Computed values

* Cs2TlScF6 (R3): r2SCAN meta-GGA magnetization M 0.00 Bohr magnetons per atom
* NiIr4Cu4Zn (P4/n), spin-unpolarized: DFT (PBE) atomic volume 13.2 Å³ per atom
* Ta2NbPN (Cmcm): r2SCAN meta-GGA density 12.16 g/cm3, E_coh 7.05 eV/atom, N(EF) 0.35 per eV per atom
* Sc2Hf6Zr (Cmcm): r2SCAN meta-GGA heat of formation 0.01 eV/atom